Calculated properties

In-Co-Sn compound In2CoSn [P63/mmc, #194] | DFT-LDA (remark: doubtful: it includes the strain energy of another functional's geometry) | E_f: 0.21 eV atom⁻¹
Ti2MoS5Se [P3m1, #156] | GFN1-xTB (tight binding) (remark: doubtful: it relaxed to a cell whose proportions differ from the given one's by over 8%) | bulk modulus B_0: 43 GPa
Ta-Cu-Al compound TaCuAl [P-62m, #189], with the lattice vectors of TaIrAl | MS1 | average DOS within approximately ±0.2 eV of the Fermi level: 0.733 states/eV per atom
Sr-Mg-Au-In compound SrMgAu2In2 [P-3m1, #164] | SevenNet-0 (machine-learned potential) | G_VRH: 7.27 GPa | Hill-averaged Young's modulus: 20.80 GPa | elastic tensor component C11: 78.28 GPa | elastic tensor component C12: 69.41 GPa | elastic tensor component C13: 35.05 GPa | elastic tensor component C33: 50.64 GPa